DFT (PBEsol) predicts that Cs4BrCl3 in Im-3m has a compression modulus of 18 GPa.

r2SCAN meta-GGA predicts that Si substituting for Ga in GaAlPAs in R3m (1 in 7) (remark: doubtful) has a total spin magnetic moment of the cell of 0.286 Bohr magnetons and a highest spin moment of any atom of 0.010 Bohr magnetons.

MACE-MPA-0 (machine-learned potential) gives the neutral Va$_\text{O}$ defect (6-fold site) in 6H-LiBa$_3$Ru$_2$O$_9$ (30-atom host supercell, chemical potentials taken from the elemental phases) (remark: not the ground state) a defect formation energy of 2.27 eV.

PBE0@PBE gives the neutral Al$_\text{i}$ defect in GaAlN$_2$ in P3m1, no. 156 (36 atoms per supercell) (remark: doubtful) a computed largest eigenvalue gap in the neighborhood of the Fermi level of 1.734 eV.

DFT (PBEsol) predicts that the neutral H$_\text{i}$ defect in HCrO$_2$ in Pm, no. 6 (32 atoms per supercell) has a maximum change in position of a host atom of 0.516 Å.

DFT-LDA gives Ge$_2$PBr in Pmn2$_1$, no. 31 a hole effective mass (harmonic mean over directions) of 0.416 m_e.

DFT (PBE) gives the Zr$_\text{Y}$ defect in YSc$_2$In$_2$N$_5$ in R3m, no. 160 (substituted fraction x = 1/4) a lattice constant a of 3.312 Å, a lattice constant c of 39.84 Å, a mean distance between the dopant and its 6 nearest neighbours of 2.289 Å and a relative change in mean atomic volume of -0.989 %.

DFT (PBEsol) predicts that Sr$_2$PbTiO$_6$ in I4/m, no. 87 has a volume of 13.1 Å3/atom.

DFT-LDA gives the Se$_\text{I}$ defect (site 1 of 2) in β-BiI (substituted fraction x = 1/12) (remark: doubtful: it includes the strain energy of another functional's geometry) a substitution energy of 0.99 eV.

PBE+D3(BJ) gives SnZnTe$_2$ in R3m, no. 160 (remark: doubtful) a mean electronic dielectric constant ε$_∞$ of 13.76 and a direction-averaged n(0) of 3.709.

PET-MAD-S 1.6 (machine-learned potential) gives the neutral Al$_\text{Sc}$ defect (site 1 of 2) in Sc$_3$Al$_2$N$_5$ in C2/m, no. 12 (30-atom host supercell, chemical potentials taken from the elemental phases) a defect formation energy of 1.67 eV.

MACE-MPA-0 (machine-learned potential) gives Ga$_4$Al$_3$InP$_8$ in Pm, no. 6 an energy relative to the composition-weighted average of GaAlP$_2$ and GaInP$_2$ in their Pm forms of 3.265 meV per atom.

MACE-MPA-0 (machine-learned potential) predicts that Ti$_{12}$AlIn$_3$N$_4$ in Im$\bar{3}$m, no. 229 has a volume of 14.7 Å3/atom.

DFT (PBE) gives Cs substituting for Sr in SrGaAlTe4 in I222 (1 in 4) a substitution energy of 2.18 eV.

DFT (PBEsol) predicts that the Ca$_\text{Rb}$ defect in RbCsPtI$_6$ in F$\bar{4}$3m, no. 216 (substituted fraction x = 1/4) (remark: doubtful: the cells may differ in a second way, such as a distortion that only some of them made, so their differences needn't come from the stated change) has a mean distance between the dopant and its 12 nearest neighbours of 3.758 Å.

DFT (PBE) gives the LaFe$_2$Si$_2$(100) surface in I4/mmm, no. 139 (film thickness 8.1 Å) (remark: doubtful) a mean nearest-neighbor separation of 2.415 Å, a separation of the film's two opposite outermost atomic planes of 6.253 Å and a min. internuclear distance of 2.243 Å.

DFT (PBEsol) gives the N$_\text{O}$ defect in a sheet of Tl$_2$O (11.1% N substitution) a total spin magnetic moment of the cell of 1 Bohr magnetons and a highest spin moment of any atom of 0.526 Bohr magnetons.

r2SCAN+D3(BJ) predicts that an isolated sheet of SnSSe in C2/m, no. 12 (2L) has an EA of 5.29 eV.

DFT-LDA gives a (010)-oriented surface of thenardite (Na$_2$SO$_4$) in Fddd, no. 70 (film thickness 7.1 Å) a computed band gap of 4.42 eV.

DFT (PBEsol) gives the (100) surface of Ti2Ni2GeSi in Pmn21 (5.5 Å film) a density of electronic states g(E) within roughly 0.2 eV on either side of the Fermi level of 1.251 states/eV per atom.

DFT (PBEsol) gives the PdAu(11$\bar{2}$0) surface in P$\bar{6}$m2, no. 187 (film thickness 7.0 Å) a computed band gap of 0.00 eV.

r2SCAN meta-GGA gives the (010) surface of Ti2HfCN2 in Imm2 (4.3 Å film) a surface energy per unit area of 1.73 J/m^2.

PBE+D3(BJ) gives the Br$_\text{Se}$ defect (next to 3 Mo) in Mo$_3$WS$_4$Se$_4$ in R3m, no. 160 (substituted fraction x = 1/8) (remark: doubtful) a total spin magnetic moment of the cell of 0.207 Bohr magnetons and a highest spin moment of any atom of 0.041 Bohr magnetons.

DFT-LDA gives the (11-20) surface of InAlAsSb in R3m (8.6 Å film) (remark: doubtful: it includes the strain energy of another functional's geometry) a surface energy per unit area of 0.53 J/m^2.

rev-vdW-DF2 gives the Hf$_2$CN(110) surface in P4/mmm, no. 123 (film thickness 6.8 Å) a vacuum work function of 3.15 eV.

PET-OMAD-S (machine-learned potential) gives the C54 TiSi$_2$(100) surface (film thickness 6.0 Å) a surface energy per unit area of 2.29 J/m^2.

r2SCAN meta-GGA gives the (100) surface of theta-Al2O3 in C2/m (5.8 Å film) a mean nearest-neighbor separation of 1.782 Å, a separation of the film's two opposite outermost atomic planes of 3.883 Å and a min. internuclear distance of 1.764 Å.

MACE-MPA-0 (machine-learned potential) gives the (100) surface of HfGeO4 in Cmmm (12.9 Å film) a surface energy per unit area of 0.66 J/m^2.

Experimentally, Cu (Fm-3m) has a mean surface energy of 1.725 J/m² (crystal-vapor). WC gives the fcc Cu(110) surface (film thickness 6.2 Å) (remark: doubtful: it includes the strain energy of another functional's geometry) a surface energy per unit area of 1.88 J/m^2.

DFT (PBEsol) predicts that MnP-type PdGe has a ΔE$_f$ of -0.51 eV per atom.

r2SCAN+D4 gives the (010) surface of Mg2Zn3Te5 in R3m (8.7 Å film) a valence band maximum below the vacuum level of 5.76 eV.

DFT-LDA gives the YAgTe$_2$(100) surface in P$\bar{4}$2$_1$m, no. 113 (film thickness 6.9 Å) a computed lowest direct band-gap energy E$_{dir}$ of 1.348 eV.